Crystal & Space group & System & Theory & Remark & Result \\
\hline
ordered KTa$_{0.5}$Nb$_{0.5}$O$_{3}$ & R3m, No. 160 & - & r2SCAN & doubtful & direction-averaged hole mass m$_{h}$ (harmonic mean) 1.490 m₀ \\
Nb$_{9}$AsO$_{25}$ & P4/n, No. 85 & uniaxial strain ∥ [110]: +1.5% & HSE06 & - & lattice parameter c 3.797 Å; ρ$_{calc}$ 4.599 g cm⁻³; mean nearest-neighbor separation 1.822 Å; minimum first-shell distance around Nb 1.767 Å; maximum first-shell bond length around niobium 2.357 Å; average strain perpendicular to the loading direction -0.347 % \\
TaNiGe & Pnma & - & OFR2 & - & DOS near E$_{F}$ (about ±0.4 eV) 0.546 states/eV per atom \\
ScHf$_{2}$VC$_{4}$ & P2/m, No. 10 & -3% (010) biaxial strain & SevenNet-0 (machine-learned potential) & - & atomic volume 11.3 Å^3/atom \\
C$_{8}$H$_{18}$N$_{2}$O$_{4}$ & C2/m, No. 12 & at 2 GPa & r2SCAN+D3(BJ) & - & lowest ω$_{opt}$(Γ) (< 0 if imaginary) -77.14 cm⁻¹ \\
ordered YSc$_{0.5}$In$_{0.5}$N$_{2}$ & C2/m, No. 12 & - & PBEsol & - & static dielectric constant 48.9 \\
SnZnSe2 & P3m1 & - & PET-OMAD-S (machine-learned potential) & doubtful: it includes the strain energy of another functional's geometry & ΔE$_{f}$ -0.38 eV per atom \\
B2 RuGa & Pm-3m & -1.5% biaxial strain in the (001) plane & PBEsol & without LO-TO splitting & highest phonon wavenumber at q = 0 (without LO–TO splitting) 235 cm⁻¹ \\